[r²SCAN+rVV10] SnZrO4 in No. 65, (1 0 0) surface: surface energy σ = 1.36 J m⁻²
[r2SCAN meta-GGA] C15 Ir2Y in No. 227, (2 1 0) surface: surface energy σ = 2.22 J m⁻²
[r²SCAN+rVV10] Sc2CaTe4 in No. 10, (1 1 0) surface: surface energy σ = 0.58 J m⁻²
[DFT (PBEsol)] HgIr2Tb2 in No. 15, (1 0 1) surface: surface energy σ = 1.25 J m⁻²
[r2SCAN meta-GGA] RuNiLaSrO6 in No. 7, (0 1 1) surface (remark: may be polar): surface energy σ = 1.29 J m⁻²
[r2SCAN meta-GGA] Ti3Sc4O12 in No. 2, (0 1 0) surface: surface energy σ = 1.09 J m⁻²
[r²SCAN+rVV10] Li4SrP2 in R-3m, (0001) surface: surface energy σ = 0.61 J m⁻²
[r²SCAN+rVV10] Ir4Si5 in No. 11, (1 0 0) surface: surface energy σ = 2.37 J m⁻²
[r2SCAN meta-GGA] CrB-type AlHf, (0 1 1) surface: surface energy σ = 2.04 J m⁻²
[r²SCAN+rVV10] AlGeP in No. 156, (01-12) surface (remark: may be polar): surface energy σ = 1.31 J m⁻²
[r²SCAN+rVV10] SnKAs in No. 186, (10-10) surface: surface energy σ = 0.56 J m⁻²
[r2SCAN meta-GGA] CuLuSrSe3 in No. 63, (1 3 0) surface: surface energy σ = 0.50 J m⁻²
[r²SCAN+rVV10] LaSbO4 (lanthanum orthoantimonate) in No. 14, (0 0 1) surface: surface energy σ = 1.11 J m⁻²
[r²SCAN+rVV10] Ga3SbN20O56 in No. 82, (1 0 0) surface: surface energy σ = 0.20 J m⁻²
[r2SCAN meta-GGA] Zn5Ti2Ge in No. 55, (2 0 1) surface: surface energy σ = 1.63 J m⁻²
[r2SCAN meta-GGA] PdSr3Li in No. 62, (1 0 2) surface: surface energy σ = 0.36 J m⁻²